| Formula | Space group | Method | Bulk elastic modulus [GPa] |
|---|---|---|---|
| NaBiReTcO6 | R3 | r²SCAN | 146 |
| K4AgTeS2 | C2 | r²SCAN | 16 |